First-principles data

| crystal | symmetry | functional | shear modulus (Hill average) [GPa] | Young's modulus (Hill average) [GPa] | elastic constant C11 [GPa] | elastic constant C12 [GPa] | elastic constant C13 [GPa] | elastic constant C33 [GPa] |
|---|---|---|---|---|---|---|---|---|
| Sc2AgAl | P4/mmm | PET-OMat-S (machine-learned potential) | 35.84 | 93.10 | 102.6 | 51.55 | 72.79 | 100.9 |
| Pb2CdSn2S5 | R-3m | PET-MAD-S 1.6 (machine-learned potential) | 18.50 | 50.27 | 78.62 | 51.57 | 46.35 | 86.16 |